First-principles data

| compound | space group | system | functional | remark | result |
|---|---|---|---|---|---|
| amorphous InGaZnO4 (cooled at 270 K/ps) | - | In atom (with a share of the trapped electrons; neighbours O at 2.17, 2.24, 2.26, 2.26 and 2.49 Å; nearest metal In at 2.95 Å; 4.81 Å from the defect) at an O vacancy holding one H (charge -1; as H on metal; the missing O was bonded to 2 In and 1 Ga; nearest metals Ga at 1.6 Å, In at 2.1 Å, In at 2.7 Å, Ga at 3.5 Å and Ga at 3.6 Å) | r2SCAN ΔSCF | not checked against measurements; a learned potential made the glass; it may ionize in a larger cell; metals trap two of the electrons, and in HSE06 such forms are almost never as stable as charge +1; without the cell's charged background, about 0.2 eV higher per unit of positive charge | core-level In 3d binding-energy shift (relative to its element's mean in the defect-free film) -0.16 eV |
| gas-phase electron–RhI2 collision process yielding the RhI⁺ fragment ion, a neutral I atom and 2 free electrons | - | - | PBE0-D3(BJ)//ωB97X-D3(BJ) | not checked against measurements; includes a large, rough spin-orbit shift; a ground state's spin is unsure | thermochemical threshold energy at 0 K 10.33 eV |
| OH-terminated m-HfO2(-111) (terminal OH: 2.3 nm⁻², bridging OH: 2.3 nm⁻²) | - | Si atom (bonded to 3 Cl and Si) of intact adsorbed Si2Cl6, θ = 0.76 nm⁻² | HSE06 ΔSCF on r2SCAN+rVV10 geometries | its lab check passed, but had no case like this; partly dissociated, with a bond stretched by over 18%; at best metastable, as a reacted form is lower | core-level Si 2p3/2 binding energy (from the vacuum level of the adsorbate-free surface, calibrated to one measured line) 107.24 eV |
| isolated neutral Ne–V diatomic system | - | zero of energy at infinitely separated atoms, lowest electronic state obtained | scalar-relativistic CCSD(T) | not checked against measurements | interaction energy (0.9 Å apart) 69.58 eV; interaction energy (1 Å apart) 46.69 eV; interaction energy (1.1 Å apart) 30.67 eV; interaction energy (1.2 Å apart) 19.58 eV; interaction energy (1.3 Å apart) 12.39 eV; interaction energy (1.4 Å apart) 7.856 eV |
| W(C6H6)2 on W(110) | - | - | rev-vdW-DF2 | this method missed its lab check | adsorption energy (negative if bound) -1.91 eV; formation energy (against W(s), CH4(g) and H2(g)) 13.33 eV |
| gaseous WO2F⁻ | - | singlet, anion of: fluorodioxotungsten | ωB97X-D3(BJ) | - | harmonic wavenumber (mode 1 of 6 in ascending order) 123 cm-1; harmonic wavenumber (mode 2 of 6 in ascending order) 192 cm-1; harmonic wavenumber (mode 3 of 6 in ascending order) 303 cm-1; harmonic wavenumber (mode 4 of 6 in ascending order) 615 cm-1; harmonic wavenumber (mode 5 of 6 in ascending order) 952 cm-1; harmonic wavenumber (mode 6 of 6 in ascending order) 1016 cm-1 |
| atomic Cl adsorbed on bare GaAs(110) | - | coverage 0.74 per nm² | r2SCAN+rVV10 | - | shortest bond from adsorbate Cl to surface Ga 2.18 Å |
| an isolated pair of neutral Tc and La atoms | - | lowest electronic state found, spin-unrestricted | scalar-relativistic LDA | unlike r2SCAN's | net number of unpaired spins (0.6 Å apart) 4; net number of unpaired spins (0.7 Å apart) 2 |
| a free-standing (001) film of 6 cation layers cut from monoclinic (P21/c) Hf0.5Zr0.5O2 | - | Hf and Zr in alternate planes, at -1.5% biaxial strain, bare | one-shot HSE06 on r2SCAN+rVV10 orbitals and geometries | not checked against measurements | surface energy (mean of both faces, relative to the equally strained crystal) 1.48 J/m²; energy relative to the bulk monoclinic (P21/c) phase without strain 415.3 meV per cation; energy of the equally strained crystal that it was cut from relative to the bulk monoclinic (P21/c) phase without strain 18.2 meV per cation |
| first transition state in the aqueous cleavage of the Si-H bond of SiH2(SiH3)-H (a cluster model of silicon) by HF2⁻ | - | 3 further explicit waters, etchant at 1 mol/L, associative path; at this point: Si-F forms and 2 H transfers | ωB97M-V/SMD//B3LYP-D4 | - | Si-H Wiberg bond order (bond to the leaving group) 0.93; intrinsic atomic orbital charge on the central Si 0.56 e; intrinsic atomic orbital charge on the leaving H -0.16 e; Si-F Wiberg bond order (forming bond) 0.19 |
| reaction Si(OH)3-SiH3 + H2O (Si-Si cleavage, aqueous, Si cluster model) | - | 1 further explicit water, in pure water, associative path | ωB97M-V/SMD//B3LYP-D4 | this method missed its lab check | electronic energy of the product complex relative to the separated reactants -134.0 kJ/mol |
| Zr | P63/mmc | Ti migration by the vacancy mechanism, on Zr's site, paired with a vacancy of Zr | r2SCAN | not checked against measurements | migration barrier (within the (001) plane) 0.82 eV; upper bound on the migration barrier (in all three dimensions) 0.87 eV; top of the highest hop in which the guest moves (above the lowest guest-vacancy pair) 0.82 eV; solute-vacancy binding energy (positive if they attract) 0.02 eV |